Calculations on C4SiTa2V (P3m1, #156) with DFT (r2SCAN) yield an electronic density of states near the Fermi level (within about 0.2 eV) of 0.514 states/eV per atom.
Calculations on NSiTi2 (R-3m, #166) with hybrid DFT (HSE06) yield an electronic density of states near the Fermi level (within about 0.2 eV) of 0.512 states/eV per atom, a mean Fermi velocity ⟨v_F⟩ of 5.138 10⁵ m/s, a C11 of 280.0 GPa, a C12 of 149.2 GPa, a C13 of 123.8 GPa and a C33 of 380.4 GPa.
Calculations on YZr2 (R-3m, #166) with optPBE-vdW yield an electronic density of states near the Fermi level (within about 0.2 eV) of 1.424 states/eV per atom and a mean Fermi velocity ⟨v_F⟩ of 2.581 10⁵ m/s.
With hybrid DFT (HSE06), we obtain for NbSiTa2 (Ama2, #40) (+0.5% biaxial strain in the (010) plane) an electronic density of states near the Fermi level (within about 0.2 eV) of 0.775 states/eV per atom, a total energy per atom referenced to zero strain of 0.617 meV atom⁻¹ and a half-trace of the in-plane stress tensor (compression negative) of 1.398 GPa.
Calculations on AuB4 (R-3m, #166) with DFT (LDA) yield an electronic density of states near the Fermi level (within about 0.2 eV) of 0.290 states/eV per atom.
Calculations on HfMoSi (Ima2, #46) with OFR2 yield an electronic density of states near the Fermi level (within about 0.2 eV) of 0.558 states/eV per atom.
With mBEEF, we obtain for CaGa3Ge (Cm) an electronic density of states near the Fermi level (within about 0.2 eV) of 0.272 states/eV per atom.
Calculations on Pt4Zn (I4/m, #87) with r2SCAN+D3(BJ) yield an electronic density of states near the Fermi level (within about 0.2 eV) of 0.960 states/eV per atom.
With rVV10, we obtain for HfS4Se2V2 (P-3m1, #164) an electronic density of states near the Fermi level (within about 0.2 eV) of 0.408 states/eV per atom, a spin polarization near the Fermi level of 82.62 %, an arithmetic mean of the Voigt and Reuss shear moduli of 23.82 GPa, a Young's modulus (Voigt–Reuss–Hill average) of 59.74 GPa, a C11 of 118.6 GPa and a C12 of 34.58 GPa.
Calculations on Cu2Si (Cmcm, #63) with N12 yield an electronic density of states near the Fermi level (within about 0.2 eV) of 0.228 states/eV per atom and an energy per atom referenced to the P-62m structure of 11.25 meV atom⁻¹.
Calculations on CaGa4YZn2 (Amm2, #38) with hybrid DFT (HSE06) yield an electronic density of states near the Fermi level (within about 0.2 eV) of 0.280 states/eV per atom.
Calculations on CaInN (P4/nmm, #129) with MS-B86bl yield an electronic density of states near the Fermi level (within about 0.2 eV) of 0.124 states/eV per atom.
With DFT (r2SCAN), we obtain for ordered VMo0.75W0.25 (Fmmm, #69) an electronic density of states near the Fermi level (within about 0.2 eV) of 0.903 states/eV per atom.
Calculations on O4PtRu (Cmmm, #65) (at 2 GPa) with DFT (PBEsol) yield an electronic density of states near the Fermi level (within about 0.2 eV) of 0.623 states/eV per atom.
Calculations on Pt3Se4Te2 (P3m1) with r2SCAN+D3(BJ) yield an electronic density of states near the Fermi level (within about 0.2 eV) of 0.282 states/eV per atom.
Calculations on Si2Te5 (C2/m, #12) with WC yield an electronic density of states near the Fermi level (within about 0.2 eV) of 0.235 states/eV per atom.